{"compound": "gaseous ClF", "system": "name: chlorine monofluoride", "method": "ωB97X-D3(BJ)", "Hirshfeld charge on the Cl atom [e]": 0.09, "Hirshfeld charge on the F atom [e]": -0.09}
{"compound": "gaseous ClF⁻", "system": "doublet, anion of: chlorine monofluoride", "method": "ωB97X-D3(BJ)", "Hirshfeld charge on the Cl atom [e]": -0.52, "Hirshfeld charge on the F atom [e]": -0.48, "Hirshfeld spin population on the Cl atom": 0.56, "Hirshfeld spin population on the F atom": 0.44}
{"compound": "gaseous ClOF⁺", "system": "doublet, cation of: fluorooxochlorine", "method": "ωB97X-D3(BJ)", "Hirshfeld charge on the Cl atom [e]": 0.82, "Hirshfeld charge on the O atom [e]": 0.10, "Hirshfeld charge on the F atom [e]": 0.08, "Hirshfeld spin population on the Cl atom": 0.38, "Hirshfeld spin population on the O atom": 0.57, "Hirshfeld spin population on the F atom": 0.05}